Calculated properties

hexagonal LaYNi4Ga2 in P-6m2, +3.6% biaxial strain in the (0001) plane | DFT (r2SCAN) | DOS near E_F (about ±0.2 eV) 0.579 states/eV per atom | strain energy per atom 26.36 meV per atom | mean in-plane stress σ_∥ (positive = tensile) 6.826 GPa
orthorhombic Hf4InSn in Cmmm | DFT (r2SCAN) | DOS near E_F (about ±0.2 eV) 0.430 states/eV per atom
trigonal Pt2Ge3 in P-3m1 | DFT (r2SCAN) | DOS near E_F (about ±0.2 eV) 0.443 states/eV per atom
A15 Mo3Ir | DFT (r2SCAN) | DOS near E_F (about ±0.2 eV) 1.136 states/eV per atom
cubic tin selenide in Pm-3m, on the lattice of SnTe | MS2 | DOS near E_F (about ±0.2 eV) 0.485 states/eV per atom | avg. Fermi velocity v_F 5.842 10⁵ m/s
anti-CdI2-type tantalum hemicarbide | TPSS | DOS near E_F (about ±0.2 eV) 0.236 states/eV per atom | avg. Fermi velocity v_F 4.572 10⁵ m/s
rhombohedral Ag4Al in R-3m, on the lattice of Ag4Sn | DFT (r2SCAN) | DOS near E_F (about ±0.2 eV) 0.286 states/eV per atom
orthorhombic CsNaMgPb in Ama2, -1.5% uniaxial strain along [001] | DFT (r2SCAN) (remark: doubtful: the average over energy may be far from the value at the Fermi level itself, and can even change the other way) | DOS near E_F (about ±0.2 eV) 0.270 states/eV per atom
trigonal SnVMoS6 in P3m1, at 1 GPa | rev-vdW-DF2 | DOS near E_F (about ±0.2 eV) 0.327 states/eV per atom | spin polarization P close to the Fermi level 33.57 % | maximum atom-resolved spin moment 1.043 μB
orthorhombic Fe2S2ClI in Pmm2 | r²SCAN+SOC | DOS near E_F (about ±0.2 eV) 0.487 states/eV per atom | maximum atom-resolved spin moment 2.903 μB | maximum absolute m_orb over all atomic sites 0.091 μB
tetragonal ScPt6Ag in P4/mmm, +1.6% biaxial strain in the (001) plane, other dimensions held | DFT-LDA | DOS near E_F (about ±0.2 eV) 1.005 states/eV per atom | strain energy per atom 12.75 meV per atom | mean in-plane stress σ_∥ (positive = tensile) 8.040 GPa
tetragonal Y2Ga2Ge2N in I4/mmm, at 5 GPa | DFT-LDA | DOS near E_F (about ±0.2 eV) 0.412 states/eV per atom
hexagonal zirconium tin carbide in P63/mmc, on the lattice of Zr2GeC | DFT (r2SCAN) (remark: doubtful) | DOS near E_F (about ±0.2 eV) 0.308 states/eV per atom | VRH shear modulus G 108.2 GPa | Poisson's ratio from the Hill-averaged bulk and shear moduli 0.274 | longitudinal acoustic velocity (polycrystalline average) 6.657 km s⁻¹ | polycrystalline transverse sound velocity 3.713 km s⁻¹ | Debye temperature (elastic) 482.9 K
tetragonal Mn2Co3Pt2Ni in I-4m2 | HSE12 | DOS near E_F (about ±0.2 eV) 0.296 states/eV per atom | spin polarization P close to the Fermi level -42.08 % | maximum atom-resolved spin moment 4.027 μB
AlB2-type niobium diboride in P6/mmm, +3.6% biaxial strain in the (10-10) plane | rSCAN | DOS near E_F (about ±0.2 eV) 0.378 states/eV per atom | avg. Fermi velocity v_F 7.736 10⁵ m/s
rhombohedral Mg2RhAl3 in R-3m | r²SCAN+SOC | DOS near E_F (about ±0.2 eV) 0.304 states/eV per atom
TiZrTaSe6 in P3m1, +3% biaxial strain in the (0001) plane | SCAN | DOS near E_F (about ±0.2 eV) 0.423 states/eV per atom
MgPd2Ag in F-43m | hybrid DFT (HSE06) | DOS near E_F (about ±0.2 eV) 0.289 states/eV per atom | avg. Fermi velocity v_F 9.383 10⁵ m/s | energy relative to the P4/mmm phase 95.90 meV per atom
cubic ScHfGa4 in F-43m, on the lattice of ScHfAl4 | HISS+SOC | DOS near E_F (about ±0.2 eV) 0.277 states/eV per atom
marcasite iron ditelluride in Pnnm | DFT (PBEsol) | DOS near E_F (about ±0.2 eV) 0.126 states/eV per atom
tetragonal Cd2NF in I41/amd | EV93 | DOS near E_F (about ±0.2 eV) 0.096 states/eV per atom
orthorhombic Zn2InSb2 in Fmm2 | DFT (r2SCAN) | DOS near E_F (about ±0.2 eV) 0.285 states/eV per atom | energy relative to the P-3m1 phase 53.98 meV per atom
monoclinic Ag5Si3 in C2/m | DFT (r2SCAN) | DOS near E_F (about ±0.2 eV) 0.310 states/eV per atom
tetragonal Cr5Ir in P4/mmm, -3% biaxial strain in the (100) plane, other dimensions held | GAM (remark: doubtful) | DOS near E_F (about ±0.2 eV) 0.865 states/eV per atom | spin polarization P close to the Fermi level 74.50 % | maximum atom-resolved spin moment 2.238 μB